According to r2SCAN+rVV10, one Xe atom on free-standing monolayer h-BN with a triangular nine-atom hole (six B and three N) whose 9 rim atoms each carry one H has a ZPE corr. at the pass-through TS vs. free gas of 0.010 eV.
According to r2SCAN+rVV10, defect-free freestanding graphene with one Xe atom on it (remark: bonds of the sheet break open) has a ZPE corr. at the pass-through TS vs. free gas of 0.026 eV.
According to r2SCAN+rVV10, one neon atom on suspended monolayer 1H-MoS2 with a single top-side sulfur vacancy has a ZPE corr. at the pass-through TS vs. free gas of 0.062 eV.
According to r2SCAN+rVV10, an individual H2 molecule on an unsupported graphene monolayer containing a single-ring six-vacancy cluster with 6 O_C substitutions on its rim has a ZPE corr. at the pass-through TS vs. free gas of 0.070 eV.